Computed values

At the r2SCAN+rVV10 level, the reaction O-MoCl4* + NH3 → O-MoCl3(NH2)* + HCl (co-reactant's ligand exchange; following O-H* + MoCl5 → O-MoCl4* + HCl; the grafted Mo is bonded to one O of the surface) on α-cristobalite SiO₂(101) terminated by 4.9 non-geminal single silanol groups per nm² (1.63 nm² simulation cell) (remark: this method missed its lab check on barriers) shows an activation barrier from the adsorbed state of 1.55 eV, a ΔETS with reactants at infinite separation as reference of 0.03 eV, a reverse activation energy from the adsorbed products of 0.21 eV and an Ea,overall incl. desorption (largest energy increase from any state to a later one) of 1.87 eV.
According to RPBE//r2SCAN+rVV10, the etch step (*N)2(*NH)SiF + HF(g) → (*N)2SiF2···*NH2 (HF adding across the Si-N back bond (to *NH); biaxially strained by -2%) on β-Si3N4(0001) with 6.0 NH2 and 6.0 NH per nm² (1.44 nm² cell) (remark: r2SCAN+rVV10 missed its lab check on barriers; a lower path may exist) has an energy barrier from the adsorbed reactants to the transition state of 1.56 eV, a saddle-point energy relative to the separated-reactant asymptote of 1.33 eV and a reverse activation barrier of 0.58 eV.
At the rev-vdW-DF2//r2SCAN+rVV10 level, the reaction [C4H9S]* + Mo(NtBu)2(NMe2)2 → NMe2* + [C4H9S]Mo(NtBu)2(NMe2) (Mo(NtBu)2(NMe2)2 = bis(tert-butylimido)bis(dimethylamido)molybdenum) at a full inhibitor layer of butanethiol (bound by BuSH → C4H9S* + ½ H2; 5.6 per nm²), less one molecule per cell, on TiN(100) (clean surface) (1.78 nm² periodic slab model) (remark: not checked against measurements; from a constrained structure, not a true saddle; its electronic state is in doubt; the reference layer relaxed to a lower form) shows an Ea from the adsorbed state of 6.27 eV.
According to r2SCAN+rVV10, the reaction Ru(dmbd)(CO)3 → C9H9O3Ru* + H* (by C-H scission; Ru(dmbd)(CO)3 = tricarbonyl(2,3-dimethylbutadiene)ruthenium) on a-WO₃ with 4.1 OH/nm² (W native oxide model) (1.46 nm² periodic slab model) (remark: this method missed its lab check on barriers; one patch of a glass that a learned potential made) has an Ea from the adsorbed state of 2.01 eV and a ΔE‡ relative to the separated reactants of 1.17 eV.
At the r2SCAN+rVV10 level, the reaction N-H* + HfCl4 → N-HfCl3* + HCl (first ligand exchange) on AlN(10-10), with one NH2 on each top Al and one H on each top N (0.93 nm² cell) (remark: this method missed its lab check on barriers; other bonds change too) shows an activation barrier from the adsorbed state of 0.85 eV, a ΔETS with reactants at infinite separation as reference of -1.39 eV, a backward barrier from an intermediate of 0.53 eV and an Ea,overall incl. desorption (largest energy increase from any state to a later one) of 1.79 eV.
At the ωB97M-V//r2SCAN+rVV10 level, the etch step (*Si)SiF3 → *SiF + SiF2(g) (SiF2 leaving; once the site has reacted with 2 F2) on Si(100)-(2×1):F with one F on each dimer atom (in-plane supercell area: 1.18 nm2) (remark: r2SCAN+rVV10 missed its lab check on barriers) shows a kinetic barrier of 2.11 eV, a reverse activation energy from the adsorbed products of 0.22 eV and an Ea,overall (largest rise from any state to a later one, incl. desorption) of 2.20 eV.
According to HSE06-D3(BJ)//r2SCAN+rVV10, the etch step Cl2(g) → Cl (held as an anion, near the surface but with no covalent bond to it) + Cl (on the site's own Si and its neighbour Ge), with the surface's Si-Ge (the named bond) parted (the first reaction of Cl2 near the Si-Ge dimer bond of (*Ge)(*GeCl)(*Si)SiCl) on Si₀.₅Ge₀.₅(100)-(2×1), with one Cl on each dimer atom (in-plane supercell area: 1.22 nm2) (remark: r2SCAN+rVV10 missed its lab check on barriers; another bond may react more easily; one random arrangement of the alloy) has an intrinsic activation energy (relative to the adsorbed reactant) of 0.70 eV, a saddle-point energy relative to the separated reactants of 0.48 eV, a reverse activation barrier, Ea,rev of 0.53 eV and an effective activation energy Ea,eff (largest uphill climb from any state to a later one) of 0.70 eV.
At the rev-vdW-DF2//r2SCAN+rVV10 level, the reaction C4H4N* + H* → pyrrole at a full inhibitor layer of pyrrole (bound by pyrrole + OH* → C4H4N* + H2O; 2.7 per nm²) on OH-terminated amorphous Al₂O₃ (7.2 OH nm⁻²) (1.11 nm² periodic slab model) (remark: r2SCAN+rVV10 missed its lab check on layers' densities and losses; one patch of a glass that a learned potential made; the slab has a lower form) shows an energy barrier to reaction of 0.57 eV, a ΔEr (products adsorbed on the surface) of -0.20 eV, a reaction energy ΔE, products fully separated of 0.36 eV and a desorption energy E_des of the gas-phase product of 0.56 eV.
According to optB88-vdW//r2SCAN+rVV10, the reaction SiMe3(NMe2) → SiMe3* + NMe2* (SiMe3(NMe2) = (dimethylamino)trimethylsilane) on bare CoSi2(111), ending in a Si-Co-Si trilayer (1.10 nm² cell) (remark: r2SCAN+rVV10 missed its lab check on barriers) has an Ea from the adsorbed state of 1.32 eV and a ΔE‡ relative to the separated reactants of 0.34 eV.
At the RPBE//r2SCAN+rVV10 level, the reaction HfCl4 → HfCl3* + Cl* (dissociative adsorption) on adsorbate-free Mo(110) (1.12 nm² simulation cell) (remark: r2SCAN+rVV10 missed its lab check on barriers) shows an activation barrier from the adsorbed state of 0.07 eV, a ΔETS with reactants at infinite separation as reference of -0.92 eV and a barrier for the reverse reaction of -0.01 eV.
According to rev-vdW-DF2//r2SCAN+rVV10, the etch step *WO2 + *O → WO3(g) (the W is an adatom, and takes O from the terrace) on W(110) with 3.5 O/nm² on the terrace (in-plane supercell area: 1.13 nm2) (remark: not checked against measurements) has a kinetic barrier of 0.75 eV, a reverse activation energy from the adsorbed products of 0.17 eV and an Ea,overall (largest rise from any state to a later one, incl. desorption) of 6.49 eV.
According to rev-vdW-DF2//r2SCAN+rVV10, the etch step *OH + *OH → *O + H2O(g) (H2O forming from OH and a neighbouring OH; once the site has reacted with 2 HCl) on clean (100) facet of MgO (lateral cell size: 1.41 nm²) (remark: not checked against measurements; a higher saddle may lie on the way; the initial surface may have a lower form; the saddle covers only a later part of the step) has an E_act of 2.02 eV.
According to optB88-vdW//r2SCAN+rVV10, the reaction Hf(NEtMe)4 → HfC12H32N4(H)* (in which the surface's O-H bond parts, with what it took from the surface in brackets; Hf(NEtMe)4 = tetrakis(ethylmethylamido)hafnium) at a full inhibitor layer of acetylacetone (enol) (bound by Hacac + OH* → C5H7O2* + H2O; 3.3 per nm²) on OH-terminated amorphous HfO₂ (6.7 OH nm⁻²) (1.19 nm² periodic slab model) (remark: not checked against measurements; crowded by its periodic images; one patch of a glass that a learned potential made) has an Ea from the adsorbed state of 1.45 eV.
At the HSE06-D3(BJ)//r2SCAN+rVV10 level, the reaction Si2H6(g) → Si2H5* + H* (dissociative adsorption) at the two atoms of one dimer (bare Si and bare Si) on adsorbate-free Si(001)-(2×1) with one Ga atom immediately below the reaction site (2.36 nm² simulation cell) (remark: r2SCAN+rVV10 missed its lab check on barriers) shows an activation barrier from the adsorbed state of 0.13 eV, a ΔETS with reactants at infinite separation as reference of -0.65 eV, a barrier for the reverse reaction of 2.05 eV and a maximum uphill energy along the reaction pathway, from any state to any later one of 0.13 eV.
According to rev-vdW-DF2//r2SCAN+rVV10, the reaction GeH4(g) → GeH3* + H* (dissociative adsorption) at the two atoms of one dimer (bare Si and bare Si) on adsorbate-free Si(001)-(2×1) with one C atom immediately below the reaction site (2.36 nm² simulation cell) (remark: r2SCAN+rVV10 missed its lab check on barriers; a barrierless path may exist) has an activation barrier from the adsorbed state of 0.29 eV, a ΔETS with reactants at infinite separation as reference of -0.11 eV, a barrier for the reverse reaction of 2.22 eV and a maximum uphill energy along the reaction pathway, from any state to any later one of 0.29 eV.
At the HSE06-D3(BJ)//r2SCAN+rVV10 level, the reaction H* + H* → H2(g) (recombinative desorption) at the two atoms of one dimer (Ge-H and Ge-H) on otherwise Cl-covered Ge(001) with a (2×1) reconstruction (2.56 nm² simulation cell) (remark: r2SCAN+rVV10 missed its lab check on barriers) shows a ΔE‡ of 2.22 eV and a reverse activation energy from the adsorbed products of 0.98 eV.